Calculated properties

crystal, space group, system, functional, E_f [eV]
ordered Hf0.75Ti0.25O2, P-1, "neutral Ti vacancy, Ti-rich chemical potentials", r²SCAN, 13.6
AlTi7N8, Fm-3m, "neutral Al vacancy, Al-rich chemical potentials", r²SCAN, 1.1
Ca4Bi2O9, P-3c1, "neutral O vacancy, at (0.04, 0.34, 0.91), Wyckoff 12g, in the O-rich regime", r²SCAN, 2.0
ScSb3S6, P21/m, "neutral S vacancy, site 2e at 0.11 0.25 0.43, S-rich", r²SCAN+rVV10, 1.5
ZnV3O8, Iba2, "neutral O vacancy, O-rich growth conditions, 8c site at fractional coordinates (0.22, 0.42, 0.35)", r²SCAN+U, 3.1
niobium monoarsenide, P-6m2, "neutral As vacancy, As-rich chemical potentials", r²SCAN, 4.1
Sr2Bi2O5, Pnma, "neutral O vacancy, O-rich growth conditions, 4c site at fractional coordinates (0.26, 0.25, 0.63)", r²SCAN, 3.0
Mg2Rh5ZnB2, P4/mbm, "neutral Rh vacancy, Wyckoff 8j, x = 0.07, y = 0.22, z = 0.5, rhodium-rich growth", r²SCAN, 2.1
ScFe6Ge4, R-3m, "neutral Sc vacancy, Sc-rich chemical potentials", r²SCAN, 2.4
rhombohedral B13C2, -, "neutral B vacancy, 3a site (0, 0, 0), B-rich conditions", r²SCAN, 0.9
CoGa3, P42/mnm, "neutral Co vacancy, Co-rich chemical potentials", r²SCAN, 1.2
ZnBe3Se4, P-43m, "neutral Zn vacancy, Zn-rich chemical potentials", r²SCAN, 3.7